Q: What does r2SCAN+rVV10 give for a CdZn2TeSe2(101) slab in Cc, No. 9?
A: The γ_surf is 0.47 J m⁻².

Task: estimate the DFT-HSE06 result for LiZn2O2F in Cmc21.
Answer: calculated Eg^dir 3.69 eV

Q: What does r2SCAN+rVV10 give for Cu2MgSiTe4 in Pmn21, No. 31?
A: The enthalpy of formation is -0.31 eV per atom.

Task: estimate the r2SCAN+rVV10 result for XeBr2 in Pmma, No. 51.
Answer: total magnetic moment per atom 0.00 Bohr magnetons per atom

Q: What does DFT-r2SCAN give for CoNi2 in P-3m1, No. 164?
A: The atomic volume is 10.6 Å³/atom.

Task: estimate the DFT-r2SCAN result for Mn2Fe5GaN8 in Cmm2, No. 35.
Answer: shear modulus of elasticity 62 GPa and modulus of elasticity in tension 165 GPa

Task: estimate the DFT-r2SCAN result for Zr3Nb2Sn2Si in Cmcm.
Answer: enthalpy of formation -0.42 eV per atom

Task: estimate the r2SCAN+rVV10 result for Ta2Se5 in Pmmn, No. 59.
Answer: calculated density 7.50 g/cm³, energy relative to competing phases 78 meV atom⁻¹, cohesive energy per atom 5.07 eV per atom and DOS at the Fermi level 0.20 per eV per atom

Q: What does r2SCAN+rVV10 give for a SmTaON2(120) slab in Pnma, No. 62?
A: The γ_surf is 1.90 J m⁻².

Q: What does r2SCAN+U give for LiFe3Pt2O9 in P63/mcm, No. 193?
A: The atomic volume is 10.8 Å³/atom.

Q: What does DFT-r2SCAN give for NaWSi2 in Cmcm, No. 63?
A: The calculated density is 5.53 g/cm³, the energy relative to competing phases is 50 meV atom⁻¹, the cohesive energy per atom is 4.78 eV per atom and the DOS at the Fermi level is 0.29 per eV per atom.

Task: estimate the the RPA on formation and cohesion (on r2SCAN's orbitals) result for BeMoN2 in R3m, No. 160.
Answer: random-phase-approximation (RPA) formation energy -0.80 eV per atom and RPA cohesive energy 5.57 eV per atom

Task: estimate the r2SCAN+U+rVV10 result for CoB2O3F(NO3) in R3, No. 146 (remark: the magnetic order is undecided).
Answer: total magnetic moment per atom 0.27 Bohr magnetons per atom

Task: estimate the DFT-r2SCAN result for Sc2InN3 in I4mm, No. 107.
Answer: enthalpy of formation -1.43 eV per atom

Q: What does r2SCAN+rVV10 give for PtGaTaTe5 in P-3m1, No. 164 (remark: the magnetic order is undecided)?
A: The total magnetic moment per atom is 0.00 Bohr magnetons per atom.

Task: estimate the DFT-r2SCAN result for Mg2Hf3Ta2N8H2 in P-3m1.
Answer: enthalpy of formation -1.40 eV per atom